Simulation summary

formula & space group & case & method & remark & electron work function [eV] \\
\hline
SrNi$_{2}$Si (100) surface & Pmmn & 4.0 Å film & HSE12s & - & 3.17 \\
HfFeRhAl & - & (110) film, about 9 Å thick, with In for the outermost Al & HSE12 & doubtful & 4.16 \\
IrB & - & (100) surface slab, about 8 Å thick & HSE & - & 5.20 \\
Hf$_{2}$NiZnN (100) surface & P4/nmm & 6.8 Å film & HSE12 & - & 3.67 \\
CoPt$_{2}$ (110) surface & I4/mmm & 9.6 Å film & HSE & - & 5.10 \\
PtNi$_{2}$Cu$_{5}$ (100) surface & I4/mmm & 7.2 Å film & LDA & - & 5.11 \\
CuSe$_{2}$ & - & (10-10) surface slab, about 10 Å thick, with Te for the outermost Se & r²SCAN & - & 4.78 \\
ScSbTe (100) surface & I4/mmm & 10.3 Å film & r²SCAN+D3(BJ) & - & 4.58 \\
SrIrNiZn (11-20) surface & R3m & 4.2 Å film & GGA-PBEsol & - & 4.04 \\
TaNb$_{6}$ (100) surface & I4/mmm & 4.9 Å film & r²SCAN & - & 3.66 \\
LaPtGa2 & - & (001) film, about 9 Å thick (on the ordered crystal's own axes), with In for the outermost Ga & GGA-PBEsol & - & 4.20 \\
Hf$_{6}$CoPd$_{2}$ (010) surface & Amm2 & 6.9 Å film & r²SCAN & - & 4.05 \\
CaScSe2 & P4/mmm & (110) surface, 11.2 Å film & HSE & - & 2.33 \\
Mg$_{3}$Au$_{2}$In (101) surface & P4/mmm & 9.5 Å film & GGA-PBEsol & - & 3.94 \\
ZrSeTe & P21/m & sheet, 2 layers & optB86b-vdW & - & 5.16 \\
MgLaYAg (110) surface & P4mm & 10.6 Å film & MS-PBEl & - & 3.25 \\
CaPdCuGa$_{2}$ (100) surface & I-4m2 & 4.2 Å film & GGA-PBEsol & - & 3.84 \\
Ta$_{7}$Ni$_{6}$ (10-11) surface & R-3m & 12.5 Å film & r²SCAN & - & 4.34 \\
Ni2Se3S & C2/m & sheet, 2 layers & MS0 & - & 5.03 \\
Zr$_{2}$PdAl (110) surface & P4/mmm & 4.2 Å film & HSE12s & - & 3.76 \\
Nb$_{5}$Cu (110) surface & P4/mmm & 7.0 Å film & r²SCAN & - & 4.55 \\
Hf$_{4}$CN (100) surface & I4$_{1}$md & 3.8 Å film & BEEF-vdW & - & 3.93 \\
YNiGe$_{3}$ (100) surface & Cmmm & 8.1 Å film & HSE & - & 4.32 \\
MgZr$_{2}$ (10-11) surface & C2/m & 10.9 Å film & MGGAC & - & 3.84 \\
RuAgCu$_{2}$ & - & (11-20) surface slab, about 8 Å thick & MS1 & doubtful & 4.26 \\
MgNiSi & Pnma & (010) surface, 4.0 Å film & TM & - & 3.79 \\
Mn3Co & - & (0001) film, about 8 Å thick, with Ir for the outermost Co & GGA-PBEsol & - & 5.28 \\
V4Ni2P3 & Amm2 & (010) surface, 10.5 Å film & HSE & - & 4.08 \\
W$_{2}$Al (11-20) surface & P-3m1 & 6.6 Å film & r²SCAN+SOC & - & 4.84 \\
La$_{5}$NS$_{4}$ (010) surface & R-3m & 7.9 Å film & r²SCAN+D3(BJ) & - & 2.02 \\
SrSb2 & P21/m & (010) surface, 10.8 Å film & GGA-PBEsol & - & 3.73 \\
Zr$_{2}$InN (001) surface & Cmcm & 6.9 Å film & HSE & - & 3.44 \\